DFT-PBE predicts that SnHfS4 [Imma, No. 74] (-1.5% biaxial strain parallel to (010)) has a calculated minimum direct band gap of 0.166 eV.